Computed values

Task: estimate the r²SCAN result for Gd6NiTe2 (P-62m, hexagonal).
Answer: shear modulus 25 GPa and Young's modulus 66 GPa

Q: What does r²SCAN+rVV10 give for rock-salt calcium monosulfide?
A: The shear modulus is 44 GPa and the Young's modulus is 108 GPa.

Task: estimate the r²SCAN result for TiTa2Nb2 (R-3m).
Answer: shear modulus 48 GPa and Young's modulus 131 GPa

Task: estimate the r²SCAN+rVV10 result for SrSc2S4 (Pnma, orthorhombic).
Answer: shear modulus 44 GPa and Young's modulus 112 GPa

Q: What does r²SCAN give for Sc3Ir2Cu (P-3m1, trigonal)?
A: The shear modulus is 56 GPa and the Young's modulus is 149 GPa.

Q: What does r²SCAN+rVV10 give for ZnIn2SnSb4 (I-42m)?
A: The shear modulus is 24 GPa and the Young's modulus is 63 GPa.

Q: What does r²SCAN give for defect chalcopyrite CdGa2Te4 (I-4)?
A: The shear modulus is 18 GPa and the Young's modulus is 44 GPa.

Task: estimate the r²SCAN+rVV10 result for CaMgZnAs2 (P3m1, trigonal).
Answer: shear modulus 43 GPa and Young's modulus 104 GPa

Task: estimate the r²SCAN+rVV10 result for Ca4Au3Sb (I4/mmm, tetragonal).
Answer: shear modulus 27 GPa and Young's modulus 70 GPa

Task: estimate the r²SCAN result for Ca4SmO(BO3)3 (Cm).
Answer: shear modulus 42 GPa and Young's modulus 111 GPa

In the lab, MnO (Fm-3m) shows a shear modulus of 68.49 GPa (rock salt, 296 K, Hill average of single-crystal constants, pulse ultrasonics) and a Young's modulus of 173 GPa (cubic, polycrystal, 293 K, isotropic average from single-crystal data).
Task: estimate the r²SCAN+U result for rock-salt manganous oxide.
Answer: shear modulus 68 GPa and Young's modulus 179 GPa

Q: What does PBEsol give for Co7Ni3 (Amm2, orthorhombic)?
A: The shear modulus is 118 GPa and the Young's modulus is 303 GPa.

Q: What does r²SCAN+rVV10 give for PaTaO5 (C2/c, monoclinic)?
A: The shear modulus is 92 GPa and the Young's modulus is 241 GPa.

Q: What does r²SCAN give for Ag2AlBSe4 (I-4, tetragonal)?
A: The shear modulus is 18 GPa and the Young's modulus is 49 GPa.

Task: estimate the r²SCAN result for V5SiC2 (Immm).
Answer: shear modulus 109 GPa and Young's modulus 284 GPa

Q: What does r²SCAN give for EuGdAlO4 (I4mm, tetragonal)?
A: The shear modulus is 101 GPa and the Young's modulus is 254 GPa.